DFT results

Task: estimate the r²SCAN+rVV10 result for monoclinic (P21/c) Hf0.5Zr0.5O2 (clamped to the polar phase's (011) plane at -3% biaxial strain, in its own lowest orientation, one quasi-random Hf16Zr16O64 cell) (remark: not checked against measurements).
Answer: mean static relative permittivity at constant strain 19.5, static permittivity normal to the film (at fixed strain, with its long axis at about 45° to the film's normal, its twofold axis in the film's plane and the normal within its acute angle) 17.9, mean optical dielectric constant 4.70, lowest eigenvalue of the clamped static dielectric tensor 15.7, second-largest principal static permittivity at constant strain 19.5 and largest principal static dielectric constant at fixed strain 23.3

Task: estimate the r2SCAN result for a Ga atom (neighbours O at 1.81, 1.85, 1.87 and 1.89 Å; nearest metal Ga at 3.10 Å; 4.29 Å from the defect) at an O vacancy (charge +1; the missing O was bonded to 4 Ga; nearest metals Ga at 1.9 Å, Ga at 2.1 Å, Ga at 2.4 Å, Ga at 2.4 Å and Ga at 3.2 Å) in amorphous In-Ga oxide (In:Ga = 1:5) (remark: not checked against measurements; a learned potential made the glass; this method's Ga and In couplings were 30 to 70% too small in two measured radicals; the isotropic part lacks core polarization; this form is never the stable one in HSE06).
Answer: A_iso(⁶⁹Ga) 101 MHz, ⁶⁹Ga principal HFCC (smallest in magnitude) 97.0 MHz, principal ⁶⁹Ga HFCC (middle in magnitude) 98.0 MHz and principal ⁶⁹Ga hyperfine coupling constant of largest magnitude 107 MHz

Task: estimate the r2SCAN result for an In atom (neighbours O at 2.15, 2.15, 2.17, 2.18 and 2.18 Å; nearest metal Zn at 2.90 Å) in amorphous In-Ga-Zn oxide (In:Ga:Zn = 1:2:1) (defect-free, quenched sample 4) (remark: not checked against measurements; a learned potential made the glass).
Answer: initial-state In 1s binding energy relative to the average for indium in the defect-free film 0.68 eV

Task: estimate the r²SCAN ΔSCF on r²SCAN+rVV10 geometries result for a surface Al atom (bonded to 6 Ru and 3 Al, and to N of the adsorbate; 0.1 Å above the adsorbate-free surface's top heavy atom) beside reacted Sn(NMe2)4 (split into C6H18N3Sn (on Al and Ru) and C2H6N (on Al and Ru)) on clean (110) surface of RuAl (1.00 nm⁻² coverage) (remark: its lab check passed, but had no case like this; other products may be lower).
Answer: Al 2p3/2 core-level shift with respect to the substrate line 0.45 eV, initial-state contribution to the Al 2p3/2 core-level shift relative to the substrate peak 0.47 eV and final-state contribution to the Al 2p3/2 core-level shift relative to the substrate peak -0.02 eV